1. Ga1 O6 Tl1 Zn3 in R3m, #160: r2SCAN meta-GGA lattice thermal conductivity along the a axis at room temperature from the Boltzmann transport equation with r2SCAN 19.76 W/(m·K), phonon thermal conductivity along b at room temperature from r²SCAN Boltzmann transport calculations 19.76 W/(m·K), κL along c at room temperature (r2SCAN-BTE) 10.01 W/(m·K), κ-weighted median phonon MFP (r2SCAN, BTE, 300 K) 96.9 nm, directionally averaged lattice thermal conductivity κl at room temperature for a monoisotopic composition (Peierls–Boltzmann equation, r2SCAN) 16.90 W/(m·K), 4ph scattering rate Γ_4ph normalised by the total rate for heat-carrying modes at room temperature (BTE with r2SCAN force constants) 7.8 %
2. Sr3Ni4In4 in I-43m: r2SCAN meta-GGA density 6.41 g/cc, energy relative to competing phases 43 meV atom⁻¹, atomization energy per atom 3.39 eV/atom, electronic DOS g(EF) 0.57 per eV per atom